First-principles data

Si-Si cleavage step of SiGe etching by aqueous HF (modeled with the SiF₃-Si(SiH₃)(GeH₃)₂ cluster), plus 3 explicit H2O, etchant conc. 1 M, proceeding associatively by r2SCAN-D4/SMD//B3LYP-D4 (remark: this method missed its lab check; the change with temperature is unreliable; B3LYP-D4 and ωB97M-V disagree, so the saddle may be misplaced; a lower path may exist) => log10(k_Eyring/s⁻¹) per bond at 80 °C with 1 mol/L etchant 0.1
aqueous cleavage of the Zn-O bond of Zn(OH)(H2O)2-OIn(OH)2(H2O) (a cluster model of an oxide of In, Ga, Zn or Sn, such as IGZO or ITO) by HF with H3O⁺, via initial addition of the incoming ligand to the metal, 1 M etchant as a preformed complex, 3 added explicit waters by ωB97M-V/SMD//B3LYP-D4 (remark: this method missed its lab check; the change with temperature is unreliable; the metal has fewer neighbors than in many solids, so may react far more easily than its film; the metal may hold too few waters; ωB97M-V's barriers on metals are below measured ones; forms with a further bridge, which can be much lower, were left out) => log10 k (Eyring, per bond, k in s⁻¹, 80 °C, 1 M preassociated etchant) 7.5
H₂O₂(aq) oxidation of the Si–C bond of the SiC or SiCO cluster model Si(OH)F₂–CH₂SiH₃, multistep oxidation in 1 M etchant with 3 extra explicit solvent waters by ωB97M-V/C-PCM//B3LYP-D4 (remark: this method missed its lab check; the change with temperature is unreliable; probably too high, as this functional overestimates saddles with a long O-O bond) => log10(k_Eyring/s⁻¹) per bond at 80 °C with 1 mol/L etchant -8.5
aqueous cleavage of the Si-O bond of Si(OSi(OH)3)2(OH)-OSi(OH)3 (a cluster model of SiO2) by water (helped by H3PO4), plus 3 explicit H2O, etchant conc. 1 M, proceeding associatively by ωB97M-V/C-PCM//B3LYP-D4 (remark: this method missed its lab check; the change with temperature is unreliable) => log10(k_Eyring/s⁻¹) per bond at 80 °C with 1 mol/L etchant -1.5, log10(k_Eyring/s⁻¹) per bond at 160 °C with 1 mol/L etchant -1.3
aqueous cleavage of the Si-O bond of Si(CH=CH2)(CH3)2-OSiH3 (a cluster model of a silylated oxide or low-k film) by OH⁻, plus 3 explicit H2O, etchant conc. 1 M, proceeding associatively by PBE0-D3(BJ)/SMD//B3LYP-D4 (remark: this method missed its lab check; the change with temperature is unreliable) => log10(k_Eyring/s⁻¹) per bond at 80 °C with 1 mol/L etchant 1.0
splitting of the Si–H bond of the silicon-mimicking cluster Si(SiH₃)(OH)₂-H by a water molecule with H₃PO₄ assisting in aqueous media, plus 3 explicit H2O, etchant conc. 1 M, proceeding associatively by LC-ωPBE-D3(BJ)/SMD//B3LYP-D4 (remark: this method missed its lab check; the change with temperature is unreliable) => log10(k_Eyring/s⁻¹) per bond at 80 °C with 1 mol/L etchant -2.2, log10(k_Eyring/s⁻¹) per bond at 160 °C with 1 mol/L etchant -1.2
HF₂⁻ attack on a Si(OH)₃-OSi(OH)₂F cluster representing SiO₂ with Si–O bond rupture in aqueous medium, plus 3 explicit H2O, etchant conc. 1 M, proceeding associatively by PBE0-D3(BJ)/SMD//B3LYP-D4 (remark: this method missed its lab check; the change with temperature is unreliable) => log10(k_Eyring/s⁻¹) per bond at 80 °C with 1 mol/L etchant 4.6
the aqueous oxidation of the Si-H bond of SiH(SiH3)F-H (a cluster model of silicon) by H2O2, 3 further explicit waters, etchant at 1 mol/L, multistep oxidation by PBE0-D3(BJ)/SMD//B3LYP-D4 (remark: this method missed its lab check; the change with temperature is unreliable) => log10(k_Eyring/s⁻¹) per bond at 80 °C with 1 mol/L etchant -2.1